{"formula": "Cs₃OBr", "sg": "No. 194", "xc": "r2SCAN+rVV10", "energy above hull [meV/atom]": 0.0, "cohesive energy [eV/atom]": 2.91, "density [g/cm³]": 4.57}
{"formula": "NbRhGa", "sg": "No. 189", "xc": "r2SCAN meta-GGA", "states at the Fermi level [per eV per atom]": 0.51}
{"formula": "WRh₆Sb", "sg": "No. 123", "xc": "r2SCAN meta-GGA", "mean Bader charge (W) [e]": 1.18, "mean Bader charge (Rh) [e]": -0.30, "mean Bader charge (Sb) [e]": 0.63}
{"formula": "Ca₃PtCu", "sg": "No. 59", "xc": "r2SCAN meta-GGA", "colour CIELAB (L*)": 79, "colour CIELAB (a*)": 2, "colour CIELAB (b*)": 17, "colour CIELAB (C*)": 17}
{"formula": "AcCoTcO6", "sg": "P312", "xc": "r2SCAN+U", "field gradient Vzz (Co) [×10²¹ V/m²]": 1.74, "field gradient's asymmetry (Co)": 0.17, "quadrupole coupling size (Co) [MHz]": 17.7, "highest NQR line (Co) [MHz]": 3.78, "field gradient Vzz (Ac) [×10²¹ V/m²]": -10.3, "field gradient's asymmetry (Ac)": 0.01}
{"formula": "AgGa₂VO₆", "sg": "No. 15", "xc": "r2SCAN meta-GGA", "energy above hull [meV/atom]": 74, "cohesive energy [eV/atom]": 4.92, "density [g/cm³]": 4.81}
{"formula": "Sr₂Cu₃GaGe₄", "sg": "No. 115", "xc": "r2SCAN meta-GGA", "interband ε2 (3 eV)": 13, "interband ε2 (5 eV)": 8.0}
{"formula": "Ba3Ir3In", "sg": "Cmcm", "xc": "r2SCAN meta-GGA", "calculated band gap [eV]": 0.00}
{"formula": "BaCa₂MnSe₄", "sg": "No. 63", "xc": "r2SCAN+rVV10", "energy above hull [meV/atom]": 34, "cohesive energy [eV/atom]": 4.59, "density [g/cm³]": 4.46}
{"formula": "KTlV2Br8", "sg": "R-3", "xc": "r2SCAN+U+rVV10", "calculated band gap [eV]": 2.15}
{"formula": "KTl2Pa3S8", "sg": "R3m", "xc": "r2SCAN+rVV10", "magnetisation [T]": 0.053, "spin polarisation at Fermi level [%]": 100}
{"formula": "Mg₂RuIr₅B₂", "sg": "No. 127", "xc": "r2SCAN meta-GGA", "electrons per atom (filled shells, Ru 4d)": 7.0, "band centre from the Fermi level (filled shells, Ru 4d) [eV]": -3.67, "electrons per atom (filled shells, Ir 5d)": 8.0, "band centre from the Fermi level (filled shells, Ir 5d) [eV]": -3.62, "electrons per atom (filled shells, B 2p)": 2.7, "band centre from the Fermi level (filled shells, B 2p) [eV]": -5.65}
{"formula": "YRuRhSi₂", "sg": "No. 119", "xc": "r2SCAN meta-GGA", "interband ε2 (3 eV)": 10, "interband ε2 (5 eV)": 8.2}
{"formula": "Ba₈Ni₂Ag", "sg": "No. 12", "xc": "r2SCAN meta-GGA", "nearest neighbours (Ba–Ni) [Å]": 2.98, "nearest neighbours (Ba–Ag) [Å]": 3.24}
{"formula": "LiMn₂SnO₆", "sg": "No. 1", "xc": "r2SCAN+U shifted to the HSE06 gap", "refractive index at 589 nm (at 20° from a)": 2.56, "refractive index at 589 nm (at 15° from c)": 2.71, "refractive index at 589 nm (at 25° from b)": 3.17}
{"formula": "Tl₃MgNi₂F₉", "sg": "No. 164", "xc": "r2SCAN+U", "electron mass (in the ab plane) [m_e]": 1.7, "electron mass (along c) [m_e]": 2.0}